Simulation summary

With rVV10, we obtain for a neutral S vacancy (site 1 of 4) in TiSn3S4Se4 in Pm (24-atom cell) a DOS near EF (about ±0.4 eV) of 0.339 states/eV per atom.